Calculated properties

Q: What does DFT-PBE give for a Nb3AsP2(010) slab in Imm2 (15.2 Å film)?
A: The density of states within about 0.2 eV of the Fermi level is 0.474 states/eV per atom.

Task: estimate the WC result for CuAu-type LiBi (remark: doubtful).
Answer: density of states within about 0.2 eV of the Fermi level 0.321 states/eV per atom

Task: estimate the PBE+rVV10L result for a Li4RhH4(001) slab in I4/m (8.1 Å film).
Answer: density of states within about 0.2 eV of the Fermi level 0.178 states/eV per atom

Q: What does DFT-PBE give for a Fe2CoNi(110) slab in Pmmm (6.2 Å film)?
A: The density of states within about 0.2 eV of the Fermi level is 0.920 states/eV per atom, the spin polarisation near the Fermi level is -70.59 % and the largest spin moment on one atom is 2.867 μB.

Q: What does DFT-PBE give for the (11-20) surface of PtCuGaAs in P3m1 (5.7 Å film)?
A: The density of states within about 0.2 eV of the Fermi level is 0.315 states/eV per atom.

Task: estimate the DFT-PBEsol result for Cu3Sn in P6_3/mmc.
Answer: density of states within about 0.2 eV of the Fermi level 0.265 states/eV per atom

Task: estimate the PBE+D3(BJ) result for a Ba2CuO3(001) slab in Immm (6.5 Å film) (remark: doubtful).
Answer: density of states within about 0.2 eV of the Fermi level 0.109 states/eV per atom

Task: estimate the DFT (LDA) result for the (10-10) surface of L11 NiCu in R-3m (5.7 Å film).
Answer: density of states within about 0.2 eV of the Fermi level 1.321 states/eV per atom

Q: What does PBE+D3(BJ) give for a sheet of TiVS4 in P2/m (1 layer)?
A: The density of states within about 0.2 eV of the Fermi level is 0.561 states/eV per atom.

Task: estimate the PW91 result for Fe2Ni2AsP in R-3m.
Answer: density of states within about 0.2 eV of the Fermi level 1.019 states/eV per atom, spin polarisation near the Fermi level -60.17 % and largest spin moment on one atom 0.819 μB

Q: What does DFT-PBE give for the (100) surface of Pd2Ni3 in C2/m (7.4 Å film)?
A: The density of states within about 0.2 eV of the Fermi level is 1.694 states/eV per atom, the spin polarisation near the Fermi level is -81.16 % and the largest spin moment on one atom is 0.892 μB.

Q: What does DFT-PBEsol give for the (100) surface of Cu6Zn in C2/m (5.1 Å film) (remark: doubtful)?
A: The density of states within about 0.2 eV of the Fermi level is 0.317 states/eV per atom.